Calculated properties

Q: What does r2SCAN meta-GGA give for CaCdLi [Imm2, #44]?
A: The signed distance to the hull of all other phases (positive above) is 20 meV/atom and the electronic DOS g(EF) is 0.64 per eV per atom.

Q: What does r²SCAN+D4 give for YBi2O3Cl3 [C2/m]?
A: The signed distance to the hull of all other phases (positive above) is 6 meV/atom.

Task: estimate the r2SCAN meta-GGA result for sodium fluoroborate [I4₁/a, #88].
Answer: signed distance to the hull of all other phases (positive above) 17 meV/atom

Q: What does vdW-DF3-opt2 give for LiNO3·H2O [P1]?
A: The signed distance to the hull of all other phases (positive above) is 12 meV/atom.

Task: estimate the r2SCAN meta-GGA result for antiperovskite CuFe₃N.
Answer: signed distance to the hull of all other phases (positive above) 67 meV/atom and electronic DOS g(EF) 0.63 per eV per atom

Q: What does r²SCAN+rVV10 give for germanium(II) chloride [Pnma, #62]?
A: The signed distance to the hull of all other phases (positive above) is 79 meV/atom.

Q: What does r2SCAN meta-GGA give for MgMoO4 [I41/amd]?
A: The signed distance to the hull of all other phases (positive above) is 88 meV/atom.

Task: estimate the r²SCAN+rVV10 result for Ti2Mo3Si3 [P1].
Answer: signed distance to the hull of all other phases (positive above) -21 meV/atom and electronic DOS g(EF) 0.51 per eV per atom

Q: What does HSE06 hybrid DFT give for B₃C₄CaN [Pmm2, #25]?
A: The signed distance to the hull of all other phases (positive above) is 14 meV/atom.

Q: What does r²SCAN+rVV10 give for KGaSe2 [I4/mcm]?
A: The signed distance to the hull of all other phases (positive above) is 16 meV/atom.

Task: estimate the r2SCAN meta-GGA result for BaB2C4 [Ama2].
Answer: signed distance to the hull of all other phases (positive above) -29 meV/atom and electronic DOS g(EF) 0.00 per eV per atom

Task: estimate the r2SCAN meta-GGA result for O₁₁Pb₂Rb₂Si₄ [P1̄, #2].
Answer: signed distance to the hull of all other phases (positive above) 15 meV/atom